At the r2SCAN meta-GGA level, K5Na7O6 (space group P1, triclinic) (metal: K, role: anode) shows a capacity for potassium uptake on discharge to 0.05 V of 0 mAh/g.
At the r2SCAN meta-GGA level, ordered Rb0.6K1.4S (space group C2, monoclinic) (metal: K, role: anode, start: crystal) shows a capacity for potassium uptake on discharge to 0.05 V of 116 mAh/g and a ΔV/V_0 after K uptake to a lower cutoff of 0.05 V of 48 %.